At the DFT-LDA level, CuAl8 (space group I4/mmm) (-1% biaxial strain in the (001) plane) shows a computed bandgap of 0.00 eV.
At the HSE06 hybrid DFT level, Cd$_{5}$OTe$_{4}$ (space group I-4m2) (at 1 gigapascals) shows a computed bandgap of 1.26 eV.